r²SCAN predicts that jadeite (NaAlSi2O6) (C2/c) has a cv at 298 K of 0.787 J g⁻¹ K⁻¹.
r²SCAN gives ZnO (P63mc, hexagonal) (300 K) a median mean free path Λ of thermal energy carriers of 100 nm, a median group speed of heat-conducting phonon modes of 2.9 km/s and a median relaxation time of heat-carrying phonons of 39 ps.
r2SCAN + SOC predicts that positive charge carriers (holes) in KErO2 (R-3m, rhombohedral) has a peak τ-scaled power factor σS²/τ at 300 K of 25 ×10¹⁰ W/(m K² s), a peak τ-scaled power factor σS²/τ at 600 K of 44 ×10¹⁰ W/(m K² s) and a peak τ-scaled power factor σS²/τ at 900 K of 53 ×10¹⁰ W/(m K² s).
r2SCAN + SOC gives Ba2P7Cl (P21/m, monoclinic) a largest principal value of the undoped σ/τ tensor at 900 K of 0.0010 ×10¹⁸ per Ω m s, an electrical conductivity divided by relaxation time (undoped, second-best conducting axis, 900 K) of 0.00020 ×10¹⁸ per Ω m s and a smallest principal value of intrinsic σ/τ at 900 K of 0.00015 ×10¹⁸ per Ω m s.
r²SCAN predicts that Ca2ZnPN (P21/m, monoclinic) (600 K) has a phonon frequency below which 50% of the heat is carried of 64 cm-1 and a phonon frequency below which 90% of the heat is carried of 177 cm-1.
r²SCAN predicts that BaSn(BO3)2 (R-3, rhombohedral) (300 K) has a lattice thermal conductivity along the a axis within a single 100 nm grain of 3.7 W/mK, a b-axis lattice thermal conductivity of a single 100 nm grain of 3.7 W/mK and a κL ∥ c (within one 100 nm grain) of 1.8 W/mK.
r2SCAN+rVV10 gives Ca4Se3S (P4/mmm) (at 300 K) a κph of 13 W/mK, a lattice contribution to thermal conductivity in the isotopically pure limit of 14 W/mK, a lattice thermal conductivity including grain-boundary scattering (100 nm grains) of 7.5 W/mK, a lattice contribution to the thermal diffusivity of 8.3 mm²/s, a volumetric specific heat at constant volume of 1.56 MJ/(m³ K) and a mode-heat-capacity-weighted average anharmonic linewidth as a percentage of frequency of 0.84.
r²SCAN gives ordered Cd0.2Zn0.8Se (R3m, rhombohedral) a u_rms,∥c(Cd, 298 K) of 0.131 Å, an rms displacement of Cd perpendicular to c at 298 K of 0.143 Å, a u_rms,∥c(Zn, 298 K) of 0.116 Å, an rms displacement of Zn perpendicular to c at 298 K of 0.117 Å, a u_rms,∥c(Se, 298 K) of 0.102 Å and an rms displacement of Se perpendicular to c at 298 K of 0.105 Å.
HSE06 + SOC gives HgTe (F-43m) an intrinsic electron or hole concentration at 300 K of 1.1e+18 per cm³, an intrinsic electron or hole concentration at 600 K of 3.6e+18 per cm³ and an intrinsic electron or hole concentration at 900 K of 7.7e+18 per cm³.
HSE06 + SOC predicts that L12 LuAl3 has an intrinsic Seebeck coefficient at 300 K of 1 μV K⁻¹, an intrinsic Seebeck coefficient at 600 K of 1 μV K⁻¹ and an intrinsic Seebeck coefficient at 900 K of 1 μV K⁻¹.
r2SCAN + SOC gives positive charge carriers (holes) in Sr2ZnTeO6 (C2/m, monoclinic) a peak τ-scaled power factor σS²/τ at 300 K of 27 ×10¹⁰ W/(m K² s), a peak τ-scaled power factor σS²/τ at 600 K of 47 ×10¹⁰ W/(m K² s) and a peak τ-scaled power factor σS²/τ at 900 K of 51 ×10¹⁰ W/(m K² s).
r²SCAN predicts that Si7C (P-43m, cubic) has a one-dimensional rms displacement of Si atoms at 0 K of 0.047 Å and a one-dimensional rms displacement of C atoms at 0 K of 0.056 Å.
r²SCAN predicts that FeN (F-43m, cubic) (300 K) (remark: These force constants put the top of the spectrum at 581 cm⁻¹, where frozen waves give 616, so the fit is doubtful) has a cubic force at classical thermal amplitudes (% of harmonic) of 19, a four-phonon percentage of the total scattering rate of heat-carrying phonons of 20 and a percentage of lattice thermal conductivity from wave-like tunnelling of 0.00.
r2SCAN+U predicts that Mg7FeSi4O16 (P-1) has a one-dimensional rms displacement of Mg atoms at 298 K of 0.072 Å, a one-dimensional rms displacement of Fe atoms at 298 K of 0.072 Å, a one-dimensional rms displacement of Si atoms at 298 K of 0.059 Å and a one-dimensional rms displacement of O atoms at 298 K of 0.072 Å.
r2SCAN+U+rVV10 and HSE06 predicts that MnSO4·5H2O (P-1, triclinic) has a maximum polar-mode LO frequency ωLO of 3713 cm-1.
r2SCAN + SOC gives CB electrons in Mg(BF4)2 (C2/m, monoclinic) a Seebeck coefficient at 600 K and a carrier concentration of 1e+18 cm⁻³ of -524 μV K⁻¹, a Seebeck coefficient at 600 K and a carrier concentration of 1e+19 cm⁻³ of -327 μV K⁻¹ and a Seebeck coefficient at 600 K and a carrier concentration of 1e+20 cm⁻³ of -147 μV K⁻¹.